Relaxed structures from a DFT study of these cases:
- an O vacancy with added H near the interface of amorphous HfO2 on monolayer MoS2
- an O vacancy near the interface of amorphous HfO2 on monolayer MoS2

They can include metastable forms and reference structures, such as a clean host or a free molecule. Learned potentials proposed many of the starting structures, and made any amorphous part.

A periodic cell (H9Hf46Mo16O95S32, net moment 1 μB), relaxed in r2SCAN+rVV10:
198
Lattice="12.6898 0 0 0 10.9897 0 0 0 19.6023" pbc="T T T"
S 2.063 1.728 1.374
S 11.538 1.704 1.418
S 0.452 4.449 1.406
S 11.538 7.179 1.43
S 0.461 9.947 1.371
S 5.194 1.721 1.541
S 8.331 1.724 1.524
S 9.945 4.44 1.495
S 3.665 4.505 1.488
S 2.062 7.203 1.466
S 3.658 10 1.49
S 9.936 9.96 1.45
S 6.779 4.483 1.563
S 8.332 7.201 1.552
S 5.213 7.266 1.601
S 6.77 9.986 1.561
Mo 0.494 0.766 2.915
Mo 2.067 3.547 2.94
Mo 3.543 0.828 3.036
Mo 9.977 0.796 3.008
Mo 11.576 3.522 2.998
Mo 0.454 6.277 2.984
Mo 9.969 6.286 3.032
Mo 11.574 9.04 2.96
Mo 2.031 9.065 2.991
Mo 6.774 0.814 3.118
Mo 8.379 3.55 3.083
Mo 5.185 3.552 3.099
Mo 3.612 6.307 3.083
Mo 6.778 6.305 3.138
Mo 8.378 9.048 3.073
Mo 5.186 9.083 3.126
H 1.945 1.626 3.906
S 11.639 1.678 4.519
S 0.491 4.413 4.526
S 11.576 7.215 4.518
S 10.028 9.946 4.544
S 0.471 9.991 4.524
S 5.117 1.718 4.64
S 8.425 1.713 4.633
S 3.558 4.439 4.616
S 10.017 4.452 4.596
S 1.99 7.235 4.579
S 8.414 7.214 4.645
S 3.525 10.022 4.612
S 6.788 4.449 4.668
S 5.167 7.23 4.682
S 6.799 9.97 4.672
S 2.338 2.092 6.646
H 8.459 10.013 6.737
H 10.952 7.373 7.114
H 8.719 3.306 7.184
O 11.685 10.577 7.25
O 8.91 10.601 7.347
H 6.101 5.332 7.394
O 11.857 7.433 7.442
Hf 10.434 1.051 7.524
O 11.704 2.501 7.498
O 6.534 6.195 7.521
O 3.414 6.476 7.569
O 1.275 4.706 7.669
O 5.14 3.767 7.771
O 8.65 2.702 7.941
O 4.078 9.647 7.871
O 1.695 9.634 7.968
Hf 3.341 4.557 8.157
Hf 2.883 0.346 8.327
O 4.938 0.951 8.281
Hf 0.703 2.803 8.427
O 10.782 4.893 8.407
Hf 12.438 9.216 8.417
O 7.324 8.847 8.503
Hf 12.532 5.767 8.615
Hf 3.041 8.036 8.65
Hf 6.361 2.479 8.66
Hf 5.747 10.081 8.891
O 1.063 7.42 9.09
O 0.885 0.997 9.239
O 7.266 0.547 9.262
Hf 6.961 6.895 9.268
O 10.223 0.607 9.416
O 10.479 8.75 9.444
Hf 8.859 9.93 9.428
O 2.728 3.067 9.527
O 8.884 6.333 9.459
O 7.23 4.327 9.577
O 5.054 7.923 9.589
Hf 9.365 4.294 9.655
O 0.39 4.161 9.988
O 3.427 5.454 10.072
O 2.954 0.045 10.327
O 0.21 9.622 10.362
O 5.715 2.434 10.526
O 11.954 6.457 10.497
O 10.904 3.094 10.611
O 2.829 8.156 10.801
O 5.567 10.456 10.817
O 8.209 8.443 10.879
O 8.335 2.552 11.001
Hf 9.978 7.259 10.975
O 6.276 6.124 11.12
Hf 0.956 0.42 11.182
Hf 0.648 7.851 11.206
Hf 10.091 1.457 11.322
Hf 4.367 6.778 11.328
O 8.656 10.834 11.327
Hf 6.88 0.968 11.434
Hf 2.636 3.919 11.375
O 10.015 5.239 11.419
Hf 6.591 4.068 11.56
Hf 11.953 4.595 11.694
Hf 3.808 10.034 11.869
O 1.275 5.389 11.976
O 1.548 2.209 12.071
O 11.829 0.658 12.193
O 4.604 4.254 12.211
O 11.411 8.189 12.156
O 5.021 8.461 12.476
O 1.83 10.148 12.489
Hf 8.036 9.211 12.787
O 6.607 2.358 13.033
O 7.957 4.593 13.035
O 9.061 7.308 13.014
O 4.297 0.47 13.077
O 1.272 7.803 13.066
O 3.522 6.468 13.2
O 6.919 10.804 13.198
O 9.592 1.613 13.297
O 12.087 3.482 13.393
O 9.732 9.751 13.545
O 2.545 3.938 13.651
O 11.958 6.054 13.659
Hf 1.559 5.986 14.012
Hf 1.11 2.506 14.146
Hf 10.84 7.864 14.087
Hf 10.964 0.277 14.155
O 5.797 5.868 14.201
Hf 8.316 2.937 14.278
Hf 4.824 7.678 14.348
Hf 4.396 4.397 14.432
Hf 7.836 6.198 14.405
O 6.974 8.233 14.413
Hf 1.386 9.371 14.403
Hf 5.66 0.793 14.458
O 12.037 9.512 14.576
O 1.5 0.458 14.671
O 3.343 9.014 14.845
O 4.558 2.427 15.108
Hf 11.344 4.694 15.2
O 9.775 6.085 15.155
O 0.713 4.477 15.338
O 12.235 1.674 15.361
O 1.146 7.45 15.401
O 7.309 1.701 15.517
O 9.966 3.183 15.47
O 7.599 4.443 15.518
O 3.187 5.697 15.504
O 5.494 10.205 15.681
O 9.973 0.455 15.829
O 9.706 8.633 15.893
O 2.05 2.518 16.109
O 11.767 6.474 16.424
O 5.029 7.708 16.383
O 7.631 6.845 16.495
O 5.069 4.41 16.592
Hf 6.87 8.807 16.622
Hf 1.074 0.64 16.725
O 1.434 9.596 16.656
Hf 3.69 9.431 16.862
Hf 11.017 2.002 17.056
Hf 4.021 2.393 17.084
Hf 9.948 7.039 17.12
O 11.614 4.004 17.183
O 7.868 10.448 17.162
O 3.138 0.452 17.294
Hf 1.011 3.906 17.312
Hf 6.982 4.977 17.338
Hf 0.608 7.655 17.265
O 11.869 0.042 17.423
Hf 10.053 10.107 17.389
Hf 7.548 1.47 17.478
Hf 3.581 5.903 17.461
O 2.855 7.835 17.812
O 5.601 1.494 17.877
O 1.405 5.851 17.869
O 11.392 8.396 17.94
O 0.344 2.129 18.023
O 7.64 3.348 18.135
O 3.026 3.91 18.065
O 9.544 1.182 18.208
O 5.445 9.351 18.175
O 8.94 5.597 18.251
O 8.741 8.453 18.276
O 5.435 5.958 18.532
H 5.644 10.216 18.565
H 9.331 4.821 18.67
H 5.58 6.707 19.13
H 8.61 8.199 19.2

A periodic cell (H9Hf46Mo16O95S32, charge -1), relaxed in r2SCAN+rVV10:
198
Lattice="12.6898 0 0 0 10.9897 0 0 0 19.6023" pbc="T T T"
S 2.038 1.73 1.36
S 11.482 1.729 1.389
S 0.463 4.428 1.432
S 11.522 7.167 1.422
S 0.443 9.917 1.357
S 9.906 9.966 1.428
S 5.191 1.745 1.51
S 8.297 1.739 1.508
S 9.931 4.449 1.483
S 3.627 4.519 1.492
S 6.769 4.51 1.544
S 2.036 7.205 1.475
S 8.308 7.217 1.539
S 3.612 10.027 1.503
S 5.172 7.277 1.598
S 6.734 10.003 1.552
Mo 0.411 0.78 2.861
Mo 11.541 9.038 2.938
Mo 9.941 0.809 2.985
Mo 3.569 0.956 3.023
Mo 2.123 3.496 2.973
Mo 11.543 3.515 2.994
Mo 0.435 6.274 2.987
Mo 9.942 6.293 3.02
Mo 1.987 9.064 2.996
Mo 6.746 0.837 3.108
Mo 5.185 3.578 3.08
Mo 8.359 3.567 3.068
Mo 3.584 6.311 3.094
Mo 6.754 6.325 3.126
Mo 5.157 9.1 3.111
Mo 8.348 9.065 3.056
H 1.757 1.558 3.879
S 11.594 1.674 4.517
S 0.493 4.39 4.511
S 11.546 7.219 4.508
S 0.424 10.013 4.497
S 10 9.958 4.52
S 8.4 1.728 4.619
S 3.573 4.431 4.64
S 9.994 4.462 4.587
S 1.959 7.239 4.587
S 8.388 7.233 4.629
S 3.506 10.091 4.575
S 5.115 1.778 4.66
S 6.779 4.475 4.653
S 5.142 7.251 4.676
S 6.767 9.986 4.658
S 2.349 2.09 6.679
H 8.493 10.001 6.714
H 11.072 7.376 6.981
H 8.704 3.298 7.171
O 8.916 10.587 7.347
O 11.703 10.566 7.274
H 6.111 5.331 7.378
O 11.918 7.426 7.441
Hf 10.451 1.041 7.485
O 11.714 2.493 7.532
O 6.539 6.191 7.53
O 3.423 6.461 7.566
O 1.278 4.69 7.687
O 5.155 3.759 7.78
O 8.647 2.71 7.942
O 4.093 9.626 7.887
O 1.713 9.613 7.988
Hf 3.35 4.54 8.137
Hf 2.896 0.326 8.329
O 4.951 0.938 8.286
Hf 0.718 2.786 8.443
O 10.809 4.876 8.428
Hf 12.46 9.207 8.433
O 7.335 8.837 8.511
Hf 12.549 5.763 8.617
Hf 6.373 2.47 8.656
Hf 3.062 8.009 8.666
Hf 5.762 10.072 8.893
O 1.085 7.398 9.118
O 7.277 0.54 9.263
O 0.899 0.98 9.255
Hf 6.97 6.887 9.272
O 10.216 0.617 9.393
Hf 8.874 9.928 9.418
O 2.754 3.061 9.532
O 8.898 6.322 9.459
O 10.494 8.746 9.451
O 7.236 4.327 9.585
O 5.063 7.9 9.603
Hf 9.371 4.284 9.657
O 0.45 4.151 10.036
O 3.415 5.466 10.059
O 2.97 0.032 10.331
O 0.233 9.601 10.383
O 5.729 2.428 10.526
O 11.952 6.446 10.495
O 10.926 3.094 10.613
O 2.846 8.143 10.828
O 5.587 10.445 10.822
O 8.222 8.44 10.879
O 8.352 2.548 10.992
Hf 9.984 7.254 10.975
O 6.297 6.124 11.131
Hf 0.973 0.405 11.194
Hf 0.664 7.819 11.222
Hf 10.107 1.45 11.305
Hf 2.592 3.937 11.349
Hf 4.378 6.743 11.348
O 8.67 10.829 11.322
Hf 6.895 0.965 11.432
O 10.017 5.232 11.427
Hf 6.589 4.066 11.559
Hf 11.954 4.599 11.701
Hf 3.822 10.012 11.865
O 1.269 5.443 11.982
O 1.552 2.205 12.076
O 11.836 0.65 12.187
O 4.595 4.299 12.187
O 11.419 8.174 12.159
O 5.044 8.447 12.476
O 1.856 10.152 12.507
Hf 8.041 9.209 12.785
O 6.61 2.36 13.027
O 7.958 4.591 13.034
O 9.066 7.306 13.016
O 4.313 0.448 13.08
O 1.275 7.815 13.087
O 3.525 6.478 13.229
O 6.937 10.81 13.203
O 9.6 1.616 13.285
O 12.098 3.489 13.397
O 9.739 9.75 13.539
O 2.537 3.953 13.638
O 11.963 6.058 13.676
Hf 1.558 5.996 14.029
Hf 1.117 2.511 14.15
Hf 10.843 7.869 14.09
Hf 10.966 0.281 14.153
O 5.801 5.874 14.202
Hf 8.322 2.937 14.275
Hf 4.388 4.414 14.428
Hf 7.842 6.196 14.407
Hf 4.839 7.693 14.356
O 6.988 8.233 14.418
Hf 1.393 9.378 14.418
Hf 5.665 0.791 14.46
O 12.041 9.518 14.572
O 1.507 0.463 14.676
O 3.347 9.011 14.859
O 4.556 2.433 15.089
Hf 11.347 4.697 15.213
O 9.782 6.089 15.159
O 0.716 4.48 15.349
O 12.238 1.676 15.356
O 1.14 7.456 15.419
O 7.316 1.702 15.514
O 9.971 3.183 15.465
O 7.606 4.443 15.515
O 3.178 5.688 15.519
O 5.501 10.197 15.678
O 9.976 0.454 15.824
O 9.712 8.633 15.891
O 2.053 2.525 16.108
O 5.037 7.706 16.388
O 11.77 6.465 16.451
O 7.638 6.84 16.491
O 5.073 4.412 16.58
Hf 6.88 8.801 16.635
Hf 1.08 0.644 16.729
O 1.438 9.6 16.667
Hf 3.699 9.433 16.875
Hf 11.022 2 17.057
Hf 4.025 2.402 17.072
Hf 9.95 7.043 17.126
O 11.616 3.999 17.186
O 7.873 10.45 17.151
O 3.146 0.456 17.281
Hf 1.014 3.909 17.324
Hf 6.988 4.976 17.34
Hf 0.611 7.657 17.286
O 11.872 0.043 17.414
Hf 10.055 10.109 17.394
Hf 7.55 1.468 17.479
Hf 3.585 5.903 17.473
O 2.857 7.834 17.809
O 5.602 1.501 17.854
O 1.409 5.852 17.878
O 11.387 8.405 17.938
O 0.347 2.127 18.017
O 7.651 3.345 18.122
O 3.031 3.911 18.061
O 9.548 1.177 18.198
O 8.939 5.598 18.246
O 5.454 9.336 18.177
O 8.728 8.454 18.267
O 5.44 5.942 18.528
H 5.654 10.165 18.635
H 9.33 4.851 18.718
H 5.568 6.623 19.209
H 8.591 8.206 19.193

A periodic cell (H9Hf46Mo16O95S32, charge +3), relaxed in r2SCAN+rVV10:
198
Lattice="12.6898 0 0 0 10.9897 0 0 0 19.6023" pbc="T T T"
S 7.719 1.399 1.492
S 10.945 1.402 1.517
S 6.134 4.138 1.527
S 9.34 4.121 1.496
S 12.536 4.127 1.515
S 1.426 6.89 1.516
S 7.721 6.886 1.484
S 10.933 6.872 1.458
S 3.01 9.659 1.53
S 6.143 9.657 1.54
S 9.341 9.662 1.48
S 12.546 9.661 1.476
S 1.421 1.402 1.554
S 4.559 1.409 1.554
S 2.988 4.143 1.584
S 4.547 6.907 1.563
Mo 9.323 0.488 3.035
Mo 9.324 5.974 3.02
Mo 12.514 5.973 3.048
Mo 7.746 8.719 3.04
Mo 10.946 8.718 2.999
Mo 2.992 0.481 3.115
Mo 6.159 0.487 3.095
Mo 12.515 0.471 3.085
Mo 1.401 3.227 3.122
Mo 4.579 3.23 3.124
Mo 7.745 3.23 3.055
Mo 10.927 3.238 3.071
Mo 2.986 5.984 3.118
Mo 6.16 5.978 3.077
Mo 1.414 8.724 3.061
Mo 4.579 8.733 3.105
S 9.358 9.612 4.541
S 7.758 1.407 4.621
S 10.881 1.387 4.601
S 6.19 4.154 4.643
S 9.329 4.162 4.607
S 12.489 4.17 4.637
S 1.383 6.902 4.638
S 7.765 6.898 4.6
S 10.898 6.889 4.552
S 6.191 9.635 4.647
S 12.509 9.611 4.582
S 1.391 1.38 4.674
S 4.581 1.392 4.675
S 2.994 4.157 4.693
S 4.595 6.898 4.656
S 2.982 9.625 4.654
H 11.305 7.887 6.591
H 8.829 9.949 6.683
H 2.417 2.731 6.782
H 8.899 3.438 7.116
O 12.055 7.809 7.197
O 11.781 10.69 7.157
O 11.879 2.478 7.265
O 9.015 10.631 7.339
Hf 10.501 1.128 7.402
H 6.178 5.458 7.393
O 6.67 6.283 7.536
O 3.426 6.613 7.602
O 2.508 2.646 7.748
O 8.832 2.845 7.887
O 5.144 3.936 7.896
O 4.218 9.878 7.871
O 1.238 4.833 8.011
O 1.837 9.944 7.952
Hf 3.386 4.79 8.227
O 5.053 1.171 8.261
Hf 3.002 0.595 8.379
Hf 12.547 6.201 8.376
Hf 12.592 9.5 8.447
O 11.22 4.764 8.501
Hf 6.508 2.657 8.649
Hf 3.164 8.293 8.595
O 7.48 8.926 8.55
Hf 0.275 3.082 8.761
Hf 5.955 10.267 8.798
O 1.147 7.718 8.977
O 7.438 0.71 9.201
O 10.429 0.651 9.341
O 1.014 1.252 9.295
Hf 7.147 6.961 9.271
O 9.132 6.335 9.402
O 10.709 8.778 9.43
Hf 9.081 9.964 9.4
O 5.168 7.957 9.495
O 7.413 4.43 9.589
Hf 9.547 4.31 9.67
O 3.613 5.213 10.166
O 3.159 0.234 10.292
O 11.368 3.061 10.37
O 12.247 6.45 10.384
O 0.421 9.799 10.415
O 5.938 2.533 10.532
O 1.107 3.78 10.521
O 2.958 8.233 10.684
O 5.776 10.537 10.732
O 8.69 2.685 10.898
O 8.454 8.462 10.859
Hf 10.187 7.255 10.976
O 6.389 6.21 11.102
Hf 1.172 0.586 11.24
Hf 10.346 1.512 11.246
Hf 0.816 7.972 11.195
Hf 4.504 6.931 11.255
O 8.885 10.914 11.258
Hf 7.103 1.037 11.391
O 10.315 5.201 11.378
Hf 6.76 4.164 11.613
Hf 12.293 4.652 11.747
Hf 2.802 4.022 11.752
Hf 4.046 10.209 11.878
O 1.49 5.577 12.074
O 11.62 8.198 12.097
O 12.074 0.799 12.195
O 2.038 2.164 12.316
O 4.863 4.194 12.393
O 5.138 8.55 12.424
O 2.094 10.279 12.488
Hf 8.268 9.271 12.764
O 4.613 0.648 12.99
O 6.934 2.414 12.975
O 8.179 4.692 13.007
O 9.306 7.357 12.991
O 1.478 7.941 13.049
O 3.724 6.522 13.123
O 7.137 10.857 13.136
O 9.818 1.705 13.215
O 12.398 3.536 13.379
O 9.965 9.827 13.498
O 12.181 6.127 13.671
O 2.733 4.106 13.796
Hf 11.158 0.387 14.149
Hf 1.768 6.147 14.091
Hf 11.062 7.955 14.092
O 6.021 5.952 14.211
Hf 1.371 2.542 14.275
Hf 8.569 3.033 14.266
Hf 5.01 7.735 14.329
O 7.178 8.31 14.347
Hf 8.061 6.289 14.404
Hf 1.604 9.49 14.417
Hf 5.936 0.901 14.453
Hf 4.652 4.495 14.535
O 12.253 9.631 14.507
O 1.774 0.533 14.754
O 3.554 9.092 14.839
O 4.779 2.49 15.146
Hf 11.574 4.798 15.244
O 10.007 6.182 15.155
O 12.463 1.729 15.379
O 10.223 3.261 15.43
O 0.935 4.594 15.408
O 1.294 7.593 15.417
O 7.546 1.805 15.506
O 7.822 4.528 15.499
O 3.465 5.928 15.504
O 5.713 10.325 15.646
O 10.181 0.551 15.814
O 9.967 8.717 15.864
O 2.26 2.602 16.184
O 5.259 7.831 16.351
O 11.986 6.546 16.473
O 7.857 6.942 16.457
O 5.288 4.509 16.611
Hf 7.08 8.906 16.591
O 1.641 9.676 16.693
Hf 1.286 0.707 16.805
Hf 3.906 9.517 16.863
Hf 11.23 2.082 17.073
Hf 4.244 2.452 17.134
Hf 10.161 7.124 17.131
O 8.087 10.546 17.112
O 11.812 4.08 17.211
O 3.352 0.531 17.349
Hf 7.218 5.079 17.33
Hf 0.807 7.751 17.315
O 12.064 0.119 17.436
Hf 1.215 4.002 17.372
Hf 10.248 10.192 17.371
Hf 7.761 1.562 17.494
Hf 3.808 6.01 17.496
O 3.08 7.928 17.827
O 5.824 1.57 17.922
O 1.625 5.947 17.897
O 11.584 8.478 17.969
O 0.53 2.212 18.063
O 7.853 3.443 18.122
O 3.26 4.016 18.074
O 5.667 9.462 18.135
O 9.744 1.262 18.206
O 9.158 5.674 18.235
O 8.908 8.528 18.224
O 5.697 6.111 18.506
H 5.853 10.329 18.528
H 9.538 4.895 18.662
H 5.874 6.895 19.041
H 8.767 8.373 19.165

A periodic cell (H9Hf46Mo16O95S32, charge +3), relaxed in r2SCAN+rVV10:
198
Lattice="12.6898 0 0 0 10.9897 0 0 0 19.6023" pbc="T T T"
S 7.74 1.453 1.507
S 10.965 1.46 1.53
S 6.154 4.191 1.542
S 9.36 4.175 1.51
S 12.559 4.181 1.53
S 1.448 6.945 1.528
S 7.739 6.939 1.492
S 10.954 6.925 1.466
S 3.029 9.716 1.543
S 6.16 9.716 1.548
S 9.361 9.719 1.485
S 12.568 9.718 1.487
S 1.444 1.46 1.569
S 4.578 1.466 1.569
S 3.01 4.198 1.597
S 4.568 6.962 1.574
Mo 9.345 0.544 3.049
Mo 9.345 6.03 3.03
Mo 7.764 8.774 3.045
Mo 10.966 8.773 3.006
Mo 3.011 0.538 3.131
Mo 6.178 0.542 3.108
Mo 12.538 0.529 3.097
Mo 1.426 3.283 3.14
Mo 4.598 3.287 3.14
Mo 7.765 3.284 3.069
Mo 10.946 3.294 3.084
Mo 3.008 6.037 3.132
Mo 6.18 6.033 3.088
Mo 12.534 6.031 3.059
Mo 1.434 8.78 3.074
Mo 4.599 8.789 3.115
S 9.376 9.663 4.544
S 10.907 1.447 4.621
S 7.778 1.46 4.636
S 9.348 4.22 4.619
S 12.512 4.229 4.648
S 10.918 6.946 4.562
S 7.785 6.956 4.609
S 12.527 9.668 4.593
S 1.411 1.438 4.692
S 4.602 1.448 4.689
S 3.015 4.213 4.715
S 6.21 4.211 4.655
S 1.403 6.957 4.65
S 4.616 6.953 4.669
S 3.002 9.679 4.666
S 6.211 9.688 4.657
H 11.28 8.027 6.627
H 8.877 9.965 6.662
H 8.826 3.434 7.094
O 12.049 7.928 7.203
O 11.891 10.871 7.186
O 9.073 10.627 7.337
Hf 10.478 1.127 7.429
O 11.744 2.751 7.422
H 6.176 5.422 7.363
O 6.654 6.258 7.5
H 11.323 3.697 7.568
O 3.402 6.551 7.602
O 5.197 3.898 7.846
O 4.247 9.836 7.845
O 8.799 2.831 7.859
O 1.877 9.919 7.917
O 1.19 4.832 7.998
O 5.103 1.125 8.23
O 2.582 2.647 8.154
Hf 3.407 4.673 8.187
O 10.96 4.93 8.235
Hf 12.496 6.211 8.293
Hf 3.066 0.597 8.364
Hf 3.156 8.246 8.545
O 7.506 8.902 8.531
Hf 12.658 9.583 8.484
Hf 6.532 2.62 8.634
Hf 0.632 2.934 8.768
Hf 5.967 10.213 8.789
O 1.112 7.712 8.932
O 7.461 0.668 9.195
Hf 7.106 6.936 9.239
O 10.416 0.67 9.343
O 0.881 1.013 9.26
O 9.08 6.376 9.422
Hf 9.07 9.967 9.424
O 5.175 7.947 9.48
O 10.71 8.811 9.451
O 7.403 4.431 9.565
Hf 9.51 4.361 9.643
O 3.613 5.132 10.142
O 3.161 0.225 10.28
O 11.295 3.148 10.333
O 12.216 6.36 10.291
O 5.94 2.509 10.511
O 1.068 3.646 10.544
O 0.453 9.707 10.47
O 2.941 8.159 10.634
O 5.793 10.509 10.724
O 8.647 2.691 10.89
O 8.438 8.491 10.876
Hf 10.159 7.276 10.963
O 6.366 6.176 11.085
Hf 10.338 1.567 11.23
Hf 4.479 6.887 11.225
Hf 0.824 7.841 11.154
Hf 1.175 0.51 11.258
O 8.897 10.936 11.272
Hf 7.101 1.021 11.391
O 10.275 5.23 11.371
Hf 6.76 4.138 11.6
Hf 2.817 3.966 11.738
Hf 12.241 4.617 11.718
Hf 4.068 10.193 11.862
O 1.464 5.538 12.003
O 11.642 8.108 12.078
O 12.066 0.798 12.16
O 2.057 2.113 12.316
O 4.856 4.135 12.389
O 5.107 8.51 12.409
O 2.132 10.256 12.499
Hf 8.264 9.264 12.778
O 4.634 0.634 12.967
O 6.931 2.396 12.975
O 8.17 4.675 13.002
O 9.295 7.35 12.989
O 1.489 7.907 13.013
O 3.713 6.464 13.089
O 7.139 10.845 13.145
O 9.827 1.715 13.205
O 12.386 3.505 13.348
O 9.983 9.802 13.47
O 12.185 6.091 13.666
O 2.713 4.086 13.771
Hf 11.155 0.369 14.123
Hf 1.746 6.112 14.052
Hf 11.063 7.924 14.076
O 6.013 5.918 14.195
Hf 1.36 2.513 14.258
Hf 8.559 3.018 14.264
Hf 4.987 7.69 14.312
O 7.155 8.287 14.34
Hf 8.052 6.271 14.395
Hf 1.602 9.452 14.397
Hf 5.93 0.883 14.456
Hf 4.639 4.467 14.519
O 12.254 9.605 14.476
O 1.758 0.5 14.74
O 3.549 9.06 14.832
O 4.763 2.464 15.136
O 10.001 6.158 15.14
Hf 11.566 4.771 15.241
O 12.452 1.708 15.36
O 10.213 3.238 15.433
O 0.925 4.559 15.391
O 1.281 7.556 15.389
O 7.537 1.788 15.504
O 7.818 4.513 15.496
O 3.456 5.911 15.476
O 5.696 10.31 15.649
O 10.176 0.522 15.788
O 9.966 8.691 15.844
O 2.253 2.571 16.165
O 5.247 7.8 16.336
O 11.977 6.513 16.463
O 7.851 6.924 16.451
O 5.278 4.489 16.594
Hf 7.062 8.881 16.582
O 1.633 9.643 16.672
Hf 1.277 0.675 16.786
Hf 3.897 9.49 16.851
Hf 11.223 2.055 17.058
Hf 4.232 2.422 17.125
Hf 10.155 7.103 17.118
O 8.077 10.52 17.092
O 11.808 4.052 17.205
O 3.34 0.502 17.34
Hf 7.208 5.058 17.325
Hf 0.802 7.721 17.294
Hf 10.241 10.167 17.35
O 12.056 0.091 17.414
Hf 1.209 3.97 17.357
Hf 7.752 1.537 17.491
Hf 3.798 5.984 17.475
O 3.069 7.899 17.812
O 5.814 1.546 17.916
O 1.62 5.917 17.877
O 11.585 8.453 17.948
O 0.524 2.18 18.047
O 7.844 3.42 18.112
O 3.251 3.987 18.059
O 5.656 9.42 18.132
O 9.738 1.231 18.189
O 9.149 5.656 18.227
O 8.916 8.513 18.221
O 5.678 6.083 18.5
H 5.843 10.282 18.537
H 9.529 4.879 18.656
H 5.847 6.861 19.047
H 8.782 8.348 19.16
